Calculated properties

Zr2Sn2S7Se in Cm by r2SCAN → lattice parameter a 12.89 Å, lattice constant b 7.441 Å, lattice constant c 7.343 Å, ρ 4.121 g cm⁻³, avg. NN distance r<sub>NN</sub> 2.555 Å, ∠(a, c) of the conventional cell 124.2 °
anatase-type ZrO2 in I41/amd by N12 → E<sub>form</sub> -3.42 eV per atom; vs measured: ZrO2 (baddeleyite, P21/c): formation enthalpy -1100.6 kJ/mol, or -3.8022 eV/atom (298 K)
beryllium diphosphide (BeP<sub>2</sub>) in No. 14 by HSE06 → shortest bond length from Be to its first coordination sphere 2.121 Å, maximum first-shell Be–neighbour separation r<sub>max</sub> 2.224 Å
BaGa2Al2O7 in R32 by PBEsol → volume per atom 18.0 Å^3/atom
TiFeAl in No. 107 by SevenNet-l3i5 (machine-learned potential) (remark: doubtful: it relaxed to a cell whose proportions differ from the given one's by over 8%; without LO-TO splitting) → highest-frequency Γ mode without LO–TO splitting 411 cm⁻¹
Pb<sub>2</sub>SnZn<sub>2</sub>Te<sub>5</sub> in No. 160 by vdW-DF2 → average DOS within approximately ±0.2 eV of the Fermi level 0.161 states/eV per atom
Ir<sub>2</sub>Co<sub>7</sub>Ni in No. 156 by PBEsol → E<sub>form</sub> 0.07 eV per atom
In<sub>2</sub>BiTe in No. 123 by GAM → volume per atom 35.2 Å^3/atom
Ba<sub>2</sub>PbSn<sub>2</sub>O<sub>7</sub> in No. 139, at 10 GPa by r2SCAN → volume per atom 14.3 Å^3/atom
Mg<sub>5</sub>ZnSe<sub>3</sub>Te<sub>3</sub> in No. 156, ε<sub>biax</sub> = -1.5% in the (11-20) plane by PET-MAD-S 1.6 (machine-learned potential) → strain energy 2.769 meV/atom, average in-plane stress (tensile positive) -0.989 GPa
La<sub>4</sub>PTe<sub>3</sub> in No. 139 by PBEsol → average DOS within approximately ±0.2 eV of the Fermi level 0.550 states/eV per atom, energy per atom referenced to the Cmmm structure 40.97 meV/atom
ordered Hf<sub>0.5</sub>Ti<sub>0.5</sub>Pd<sub>2</sub> in No. 123 by PBEsol → theoretical band gap 0.00 eV
N-niobium(V) oxide in No. 12, ε<sub>biax</sub> = -2% in the (001) plane by HSE06 → lattice parameter a 28.08 Å, lattice constant b 3.709 Å, lattice constant c 17.66 Å, ρ 4.651 g cm⁻³, avg. NN distance r<sub>NN</sub> 1.834 Å, shortest bond length from O to its first coordination sphere 1.732 Å; vs measured: unstrained Nb2O5 (monoclinic): density 4.6 g/cm³
Pt<sub>8</sub>Ni in No. 139 by HSE06 (remark: doubtful) → volume per atom 14.9 Å^3/atom
Ti<sub>9</sub>Al<sub>3</sub>C<sub>2</sub>N in No. 164, ε<sub>biax</sub> = -2.4% in the (10-10) plane by MACE-MPA-0 (machine-learned potential) → volume per atom 13.8 Å^3/atom
Pb<sub>4</sub>MgS<sub>3</sub>Se<sub>2</sub> in No. 107 by HSE06 (remark: doubtful: the cell's symmetry or starting geometry may have kept it from a lower structure) → theoretical band gap 1.19 eV
TiAuIn<sub>2</sub> in No. 123 by RPA@r2SCAN → E<sub>form</sub> -0.27 eV per atom
Na<sub>2</sub>Li<sub>2</sub>ZrS<sub>2</sub>O<sub>2</sub> in No. 12 by TASK → effective mass of electrons 1.69 m_0
Fe<sub>5</sub>BGe<sub>2</sub> in No. 140, ε<sub>biax</sub> = +3% in the (100) plane by r2SCAN → net magnetic moment μ 1.44 μ_B/atom
Zr<sub>6</sub>IrBiSb in No. 189 by r2SCAN → ρ 8.868 g cm⁻³, avg. NN distance r<sub>NN</sub> 2.871 Å, lattice parameter a 7.924 Å, lattice constant c 7.371 Å
IrRhSn<sub>4</sub> in No. 123 by PET-OMat-S (machine-learned potential) → B<sub>0</sub> 103 GPa
CdSnSeTe, sheet by WC (remark: doubtful) → CBM depth below vacuum 4.56 eV
K<sub>2</sub>PdS<sub>2</sub> in No. 36 by revPBE0 → theoretical E<sub>g</sub>^dir 3.502 eV, median optical transition energy 7.127 eV
Au<sub>4</sub>CuBi<sub>4</sub> in No. 121, at 4 GPa by r2SCAN → volume per atom 23.1 Å^3/atom
CdBe4S3Te2 in Imm2, +3.38% shear strain between [001] and [100] by PET-MAD-S 1.6 (machine-learned potential) → strain energy 3.423 meV/atom, shear stress 1.632 GPa
Li2CdSn in F-43m, on the lattice of Li2MgSn by SevenNet-0 (machine-learned potential) → elastic constant C<sub>11</sub> 32.73 GPa, elastic constant C<sub>12</sub> 36.42 GPa, elastic constant C<sub>44</sub> 16.08 GPa
HfTaV<sub>2</sub>C<sub>4</sub> in No. 12 by PET-MAD-S 1.6 (machine-learned potential) → G<sub>Hill</sub> 162.1 GPa, VRH Young's modulus 396.8 GPa, ν<sub>H</sub> 0.224, aggregate compressional wave velocity V<sub>P</sub> 6.662 km s⁻¹, shear sound speed (polycrystalline) 3.973 km s⁻¹, Debye temperature from elastic constants 601.8 K
InNbP<sub>2</sub>O<sub>8</sub> in No. 12, at 3 GPa by PBEsol → median optical transition energy 5.649 eV
Cs<sub>2</sub>MoBr<sub>5</sub>I in No. 107 by LDA → net magnetic moment μ 0.22 μ_B/atom
MoCo<sub>3</sub>Si<sub>5</sub> in No. 156 by PET-OMat-S (machine-learned potential) → E<sub>form</sub> -0.38 eV per atom
TiW2Mn in P4/nmm, +1.2% biaxial strain in the (001) plane by PBEsol+DMFT → maximum long-time d-shell magnetic moment in the paramagnetic phase 0.202 μ_B, maximum instantaneous local moment of a d shell 1.938 μ_B, quasi-particle mass in units of the bare band mass 1.164
Fe<sub>2</sub>Co<sub>9</sub>Pd in No. 156, +2% [0001] uniaxial strain by EAM (force field) → strain energy 3.451 meV/atom, longitudinal stress in uniaxial tension (+) or compression (−) 4.746 GPa